Simulation summary

- MgGeN2 [I-42d]: MS1 conduction-band effective mass 0.24 m0
- TaWMo3 [I4mm]: r²SCAN phonon-limited basal-plane resistivity at room temperature 4.341 μΩ-cm, e-ph resistivity at room temperature (I ∥ c) 5.201 μΩ-cm, electron-phonon interaction constant lambda 0.182, electronic mean free path at room temperature 26.15 nm
- BeCdSe₄Zn₂ [Pmm2]: r²SCAN mean atomic volume 22.6 Å^3/atom
- CdPbGeO4 [Pmc21], +1.6% biaxial strain in the (100) plane: MACE-MPA-0 (machine-learned potential) (remark: without LO-TO splitting) maximum zone-center phonon frequency (no LO-TO splitting) 489 cm^-1
- BaO₆Ta₂ [P3̄1m]: GGA-PBEsol lowest optical-branch frequency at the BZ center (negative for an imaginary mode) 32.27 cm^-1
- MgO₃Si post-perovskite [Cmcm]: DD-r²SCANH calculated min. direct gap 9.001 eV [experiment: MgO3Si (enstatite, Pbca): band gap 8.8 eV (300 K, normal-incidence specular reflectance)]
- BFS [R3m]: HSE06+BSE EB of the lowest-lying direct exciton 0.663 eV, refractive index at λ = 589 nm from the Bethe–Salpeter equation 2.200
- AlN [Fm3̄m], biaxial ε∥ = -2%, (110) plane: B1WC calculated bandgap 5.67 eV [experiment: unstrained AlN (P63mc): band gap 6.02 eV (298 K, direct)]